{"compound": "antipolar Pbca Hf0.5Zr0.5O2 (100) slab in vacuum (6 cation layers)", "system": "indexed with a = 10.0 Å, b = 5.2 Å, c = 5.1 Å, Hf and Zr on alternating planes, each surface with 1 × (2 F in place of one O) per 27 Å²", "method": "PBEsol on r2SCAN+rVV10 geometries", "remark": "not checked against measurements", "surface energy (mean of both faces, relative to the crystal and free HF and H2O at 0 K) [J/m²]": 0.40, "energy relative to the bulk monoclinic (P21/c) phase and free HF and H2O at 0 K [meV per cation]": 150.0, "energy of the crystal that it was cut from relative to the bulk monoclinic (P21/c) phase [meV per cation]": 40.9, "energy change from the bare film (per O replaced by 2 F, taking up HF and giving off H2O, negative if favorable) [eV]": -2.374, "magnitude of the difference between its faces' vacuum levels [eV]": 0.00}
{"compound": "polar o-phase (Pca21) HfO2 (001) film with 8 layers of metal ions and vacuum on both sides", "system": "spontaneous polarization along c, (1×2) supercell, 1 O²⁻/52 Å² shifted from the − face to the + face", "method": "PBEsol on r2SCAN+rVV10 geometries", "remark": "not checked against measurements", "surface energy (mean of both faces) [J/m²]": 1.96, "energy relative to the bulk monoclinic (P21/c) phase [meV per cation]": 461.4, "energy of the crystal that it was cut from relative to the bulk monoclinic (P21/c) phase [meV per cation]": 60.0, "vacuum level at the polarization's positive face minus that at its negative face [eV]": -0.03}
{"compound": "substrate-free ZrO2 film 8 cation layers thick, cut parallel to the (110) plane of the monoclinic P21/c crystal", "system": "1×2 surface cell, no adsorbates", "method": "r2SCAN on r2SCAN+rVV10 geometries", "remark": "not checked against measurements", "surface energy (mean of both faces) [J/m²]": 1.49, "energy relative to the bulk monoclinic (P21/c) phase [meV per cation]": 448.1, "magnitude of the difference between its faces' vacuum levels [eV]": 0.00}
{"compound": "5-cation-layer brookite TiO2(111) slab in vacuum", "system": "indexed with a = 9.2 Å, b = 5.4 Å, c = 5.1 Å, no adsorbates", "method": "r2SCAN on r2SCAN+rVV10 geometries", "remark": "not checked against measurements", "surface energy (mean of both faces) [J/m²]": 1.00, "magnitude of the difference between its faces' vacuum levels [eV]": 0.00}